MACE-MPA-0 (machine-learned potential) run on Ba₅Ta₃NbO₁₅ in P3m1 finished: shear modulus (Hill average) = 55.05 GPa, Young's modulus (Hill average) = 142.2 GPa, highest zone-centre vibration of the computed cell = 818.0 cm⁻¹, energy of mixing from Ba5Ta4O15 and Ba5Nb4O15 in the P-3m1 structure = -4.057 meV/atom, Poisson's ratio (Hill average) = 0.291, longitudinal speed of sound in a polycrystal = 5.092 km/s
r2SCAN+D3(BJ) run on ScSbSe3 in R3m finished: volume = 25.4 Å³ per atom
HISS run on Sc₃HfSn₂C₂ in P3m1 finished: calculated band gap = 0.00 eV
HSE06 run on lanthanum orthovanadate in P2₁/c finished: formation energy = -3.14 eV per atom
SevenNet-0 (machine-learned potential) run on BaPtNiAl₅ in Imm2 finished: formation energy = -0.64 eV per atom
HSE06 run on Y₂Hf₂Ir₃ in R3̄m, (101̄1) face, film 7.8 angstroms in thickness finished: calculated band gap = 0.00 eV
SevenNet-0 (machine-learned potential) run on FeBi₂SnO₆ in P2₁/c finished: bulk modulus = 123 GPa
LDA run on MgGaAlSe2TeS in P1 finished: electron effective mass = 0.21 electron masses
PET-OMat-S (machine-learned potential) run on SnSi₅ in Cmc2₁, neutral Si-on-Sn antisite defect (Si_Sn), Si-rich case, periodic cell with 36 atoms finished: formation energy = 0.59 eV
MACE-MPA-0 (machine-learned potential) run on FeCo6Ni2 in C2/m finished: bulk modulus = 185 GPa
PBEsol+D3(BJ) run on β-CsBiS₂ in P2₁/c, (001) face, film 10.8 angstroms in thickness finished: electron affinity = 2.45 eV
MGGAC run on BaSrGa₂Al₂ in P4mm, Ge-for-Ga substitution (Ge_Ga) (site 1 of 2), site fraction 1/8 finished: density of states within about 0.4 eV of the Fermi level = 0.283 states/eV per atom
r²SCAN run on WMoSi₄C₆ in P3m1, neutral vacancy on the C sublattice (V_C) (site 2 of 6), supercell of 48 atoms finished: density of states within about 0.4 eV of the Fermi level = 0.311 states/eV per atom
r²SCAN run on ScPtAgIn in F4̄3m, (110) face, film 9.3 angstroms in thickness finished: mean distance to the nearest neighbour = 2.749 Å, distance between the film's outermost nuclei = 7.820 Å, shortest distance between two atoms = 2.665 Å
r²SCAN run on Sr₂NiSi₃ in P6̄2m finished: density = 4.004 g/cm³, mean distance to the nearest neighbour = 2.660 Å, lattice constant a = 10.93 Å, lattice constant c = 3.826 Å, mean distance from Sr to its 9 nearest neighbours = 3.343 Å
PBEsol run on Cs₂TlTiBr₆ in I4/mmm, Se-for-Br substitution (Se_Br), site fraction 1/18 finished: net spin moment of the cell = 2 μB, largest spin moment on one atom = 0.771 μB
HSE06 run on Cd₅Zn₃Se₆Te₂ in R3m, In-for-Zn substitution (In_Zn) (site 1 of 3), site fraction 1/9 (remark: doubtful) finished: net spin moment of the cell = 0.500 μB, largest spin moment on one atom = 0.091 μB
HSE06 run on KLiZnTe₂ in C2/m, (100) face, film 18.0 angstroms in thickness finished: calculated smallest direct gap = 2.401 eV
PBEsol run on InGa₄Sb₅ in I4̄, (100) face, film 9.8 angstroms in thickness finished: surface energy = 0.64 J/m²
WC run on dititanium carbide in P6̄2m finished: density of states within about 0.4 eV of the Fermi level = 0.718 states/eV per atom
HSEsol run on B11 TiAg in P4/nmm, Ni substituting for Ag, 12.5% Ni finished: density of states within about 0.4 eV of the Fermi level = 0.345 states/eV per atom
HSE06 run on Cu₂Cr₃AsS₈ in R3̄m finished: largest spin moment on one atom = 2.913 μB
HSEsol run on Ba₂Au₄Zn₃Ga in P4̄m2 finished: density of states within about 0.4 eV of the Fermi level = 0.398 states/eV per atom
LDA run on Ru₂BC₃ in Fmm2 finished: density of states within about 0.4 eV of the Fermi level = 0.550 states/eV per atom
PBEsol run on W₂B₃ in Imm2, (100) face, film 9.1 angstroms in thickness finished: work function = 5.14 eV
TM run on CaYPt2 in Fm-3m, (110) surface, 4.9 Å film finished: work function = 2.87 eV
PET-OMat-S (machine-learned potential) run on AuAg2In in P4/mmm, neutral Au vacancy, 32-atom cell, from the pure elements finished: formation energy = 0.52 eV
HSE06 run on GaAlBN3 in P21, Ge substituting for B, 1 in 6 (remark: doubtful: it includes the strain energy of another functional's geometry) finished: substitution energy = 4.93 eV
WC run on PbSnS₂ in C2/m, (010) face, film 8.2 angstroms in thickness (remark: doubtful: it includes the strain energy of another functional's geometry) finished: surface energy = 0.43 J/m²
r²SCAN run on Ag₉AuSn₄ in P1̄, near configuration finished: density of states within about 0.4 eV of the Fermi level = 0.296 states/eV per atom, interaction energy of the pair (negative for attraction) = 0.046 eV
PBEsol run on Ni3Cu in Imm2, (100) surface, 7.4 Å film finished: mean distance to the nearest neighbour = 2.370 Å, distance between the film's outermost nuclei = 6.105 Å, shortest distance between two atoms = 2.326 Å
optB86b-vdW run on LiNbO3-type MgTiO3 in R3c, Sc substituting for Ti, 1 in 8 finished: net spin moment of the cell = 0.984 μB, largest spin moment on one atom = 0.105 μB